Calculated properties

r²SCAN+rVV10 gives the reaction W-O + H2S → W-SH + H-O of one molecule with one W-O bond in WO3 with an amorphous structure (at one 2.02 Å bond picked as typical, with the attacked W bonded to 5 O, and the leaving O to 2 W at an angle of 170° to the bond, with the molecule beside it, before it reacts) (remark: a learned potential made the glass; other bonds change too; its cells are open ones, with large voids) a net charge on the attacked W by Bader partitioning of 2.88 e, a Bader charge on the leaving O atom of -1.02 e, a net Bader charge on the reacting molecule's S of 0.06 e and a Bader charge on the transferred H atom of 0.05 e.